Calculated properties

r2SCAN+rVV10 run on HBr adsorbed on a bare ZrN(100) slab, coverage 0.73 per nm², reacted: split into Br (on Zr) and H (on Zr), 1 Br-H bond opened (remark: this method missed its lab check; the program warned about an electronic state) finished: reactive adsorption energy from the gas (negative if exothermic) = -2.98 eV
HSE06 run on interstitial O near the interface of SiO2 on the polar faces of 4H-SiC, 2.2 Å into the 4H-SiC from interface 2, the C face, (000-1), of 4H-SiC against SiO2, bonded to 3 Si at charge +2, bonded to 1 C + 2 Si at charge -2 (remark: one site in one model; includes a wider rearrangement of the stack; involves a charge that breaks a bond of the interface's own; the defect moves or rebonds away from this site; its depth differs with its charge; this method missed its lab check) finished: transition level above valence band of 4H-SiC (+2/+1) = 0.90 eV, transition level below conduction band of 4H-SiC (+2/+1) = 2.23 eV, transition level above valence band of amorphous SiO2 (+2/+1) = 3.28 eV, transition level below conduction band of amorphous SiO2 (+2/+1) = 4.19 eV, transition level above valence band of 4H-SiC (+1/0) = 1.67 eV, transition level below conduction band of 4H-SiC (+1/0) = 1.47 eV
rev-vdW-DF2 run on Rh(MeCp)(chd) adsorbed on Rh(111) precovered with 1.3 (MeCp) per nm², 1.57 nm² cell, chd: 1,3-cyclohexadiene finished: net Bader charge on the adsorbate = 0.11 e, work function change on adsorption = -0.74 eV, highest harmonic wavenumber of the adsorbate = 3125 cm-1
LAK ΔSCF on r2SCAN geometries run on amorphous multicomponent oxide with In, Ga and Zn cations in a mole ratio of 5:1:6, O atom (neighbours Zn at 2.03 Å (which has 5 O), In at 2.15 Å (5 O), In at 2.16 Å (6 O), In at 2.21 Å (5 O)), quenched structure 5, no defects (remark: not checked against measurements; a learned potential made the glass) finished: core-level O 1s binding-energy shift (relative to its element's mean in the defect-free film) = 0.12 eV
TASK on r2SCAN geometries run on I-doped β-Ga2O3 (C2/m, 5.56% of O sites substituted, 3.2×10²¹ cm⁻³), q = 0 dopants in a periodic supercell, 3 Ga first neighbours incl. 1 tetrahedral Ga, undoped-host r2SCAN lattice parameters, scalar-relativistic (remark: not checked against measurements; the mass is rough, as the band is strongly mixed) finished: band velocity relative to the undoped band's (corrected for the array's band folding, at the Fermi surface) = 0.87
PBEsol + Landauer transport run on nickel at a coherent Σ3 (111)[1-10] twin boundary in face-centered cubic copper, replacing Cu, 6.02 solute atoms per nm² (remark: the same calculation in r2SCAN missed its lab check on pure metals' clean boundaries; the solute hardly binds there; the solute's site lies off the boundary plane; may not be converged) finished: specific resistance added to the clean boundary's = 0.137 fΩ m², specific resistance = 0.164 fΩ m², mean electron reflection probability = 15.4 %, Landauer conductance per area = 0.9424 ×10¹⁵ S/m²
r2SCAN run on Ru (Fm-3m, no. 225), constant hydrostatic P = 8 GPa, tension ∥ [111], other σij relaxed, σ and ε referenced to the state under P alone (remark: past the first instability in r2SCAN) finished: true tensile stress (at 5% tensile strain) = 28.5 GPa, true tensile stress (at 7.5% tensile strain) = 39.2 GPa, true tensile stress (at 10% tensile strain) = 47.3 GPa, true tensile stress (at 12.5% tensile strain) = 53.0 GPa, true tensile stress (at 15% tensile strain) = 56.5 GPa, true tensile stress (at 17.5% tensile strain) = 58.3 GPa
rev-vdW-DF2 run on transition state for B diffusion into Si-terminated NiSi2(111), B areal density 2.0 × 10¹⁴ cm⁻², lowest-energy subsurface site no deeper than 2.58 Å ↔ lowest-energy site at 2.58–5.16 Å depth (remark: the saddle leads to a state with a displaced host atom) finished: height of B above the clean surface's top atoms = -2.83 Å, distance from B to the nearest Si = 1.89 Å, distance from B to the nearest Ni = 2.06 Å, Bader charge of B = -1.18 e